First-principles data

## N8 Ta1 Y3 Zr3 [#166], Hf at the Zr position (Hf_Zr), 1 in 12
PET-OMAD-S (machine-learned potential) results
substitution energy: -0.2 eV

## C3 Ga1 N1 Si3 [#6]
HSE06 results
calculated widest gap near the Fermi level: 3.597 eV
calculated gap between filled and empty levels: 3.597 eV

## Ta2MoAlN2 [P21/m], Zr substituting for Ta (site 1 of 2), 1 in 8
r2SCAN results
substitution energy: -1.5 eV

## Ag1 Ga1 Te2 [#14], (010) slab, 8.2 Å film
HISS+SOC results
electron affinity: 3.7 eV

## beta′-MoO3 [#14], Ir at the Mo position (Ir_Mo) (site 1 of 2), 1 in 8
LDA results
remark: doubtful: it includes the strain energy of another functional's geometry
substitution energy: 6.7 eV

## HfTi5Rh8In2 [P2/m]
HISS results
density of states within about 0.4 eV of the Fermi level: 0.408 states/eV per atom

## Sc3 Zr1 [#187], Hf at the Zr position (Hf_Zr), 1 in 9
HSE06 results
remark: doubtful: it includes the strain energy of another functional's geometry
substitution energy: 0.0 eV

## ordered VTa0.5Nb0.5O4 [#71]
PBEsol results
volume: 11 Å³ per atom

## Ga4 Mn1 Ni3 Y2 [#115], neutral Ga vacancy defect (Vac_Ga) (site 2 of 3), 30-atom cell, from the pure elements
LDA results
remark: doubtful: it includes the strain energy of another functional's geometry
formation energy: 2.5 eV

## In2 La1 Mg1 Pd4 [#166]
PBEsol results
volume: 19 Å³ per atom

## Al1 C3 Hf2 Ta2 [#194]
AM05 results
density of states within about 0.4 eV of the Fermi level: 0.255 states/eV per atom

## C3NH5Br, I at the Br position (I_Br) in a sheet, 1 in 4
HSE06 results
remark: doubtful
ionization potential: 7.1 eV

## As1 Cd1 P1 Sn1 [#24]
SCAN results
remark: doubtful: it includes the strain energy of another functional's geometry
formation energy: -0.1 eV per atom

## Al1 Ba1 Mg1 [#129]
r2SCAN results
density of states within about 0.4 eV of the Fermi level: 0.710 states/eV per atom

## La4Cu8Ge2SbP5 [Fmm2]
MACE-MPA-0 (machine-learned potential) results
transverse speed of sound in a polycrystal: 2.408 km/s
elastic Debye temperature: 306.6 K

## Co1 In1 Ir1 Sc1 [#216], (110) slab, 4.4 Å film
PBEsol results
work function: 3.8 eV

## B1 N1 U1 [#63], (100) slab, 3.5 Å film
PBEsol results
density of states within about 0.2 eV of the Fermi level: 2.648 states/eV per atom

## SrMg6Sn2 [P4/mmm], Bi substituting for Sn, 1 in 8
r2SCAN+SOC results
remark: doubtful: it includes the strain energy of another functional's geometry
substitution energy: 0.0 eV

## La1 Mo1 O4 [#15]
r2SCAN results
shortest distance between two atoms: 1.850 Å

## Al4 Cu3 La2 Pd1 [#21], Li at the Cu position (Li_Cu) (4-fold site), 1 in 9
PBEsol results
lattice constant a: 6.066 Å
lattice constant b: 6.084 Å
lattice constant c: 10.08 Å
mean distance from the doped site to its 4 nearest neighbours: 2.620 Å
change in volume per atom: 0.781 %

## La1 Rh2 Zn3 [#191], neutral Rh vacancy defect (Vac_Rh), 36-atom cell
HSEsol results
density of states within about 0.4 eV of the Fermi level: 0.404 states/eV per atom

## ZrNi2Sn [P63/mmc]
r2SCAN results
density of states within about 0.2 eV of the Fermi level: 0.652 states/eV per atom

## Mo6 Ta5 Zr1 [#71], (001) slab, 20.4 Å film
PBEsol results
surface energy: 3.0 J/m²

## Co2 Cu1 Ru1 [#119], (100) slab, 7.0 Å film
HSE06 results
density of states within about 0.2 eV of the Fermi level: 0.336 states/eV per atom
spin polarisation near the Fermi level: -41.51 %
largest spin moment on one atom: 2.323 μB

## Se3 Ta1 Tl1 [#62], (001) slab, 14.7 Å film
HISS results
ionization potential: 5.8 eV

## Nb1 Ti5 [#10]
HSE06 results
calculated band gap: 0.0 eV

## As3 Ca2 Pd6 [#157], neutral Ca-on-Pd antisite defect (Ca_Pd) (10-fold site), 33-atom cell, from the pure elements
PET-OMat-S (machine-learned potential) results
formation energy: -0.4 eV

## F1 Tl1, slab model of the (010) surface, about 9 Å thick, with K for the outermost Tl
rMGGAC results
ionization potential: 4.6 eV

## Cu3 Pt1 Zn4 [#51], neutral Zn vacancy defect (Vac_Zn) (site 1 of 2), 32-atom cell
r2SCAN results
density of states within about 0.4 eV of the Fermi level: 0.289 states/eV per atom

## Ba2 La1 O3, slab model of the (001) surface, about 12 Å thick (on the ordered crystal's own axes)
PBEsol results
density of states within about 0.2 eV of the Fermi level: 0.335 states/eV per atom

## 1T-NbS2, C at the S position (C_S), 12.5% C
rVV10 results
density of states within about 0.4 eV of the Fermi level: 0.386 states/eV per atom

## MoSiC2 [P1], neutral Si vacancy (site 1 of 3), 24-atom cell, from the pure elements
PET-OMAD-S (machine-learned potential) results
formation energy: 5.0 eV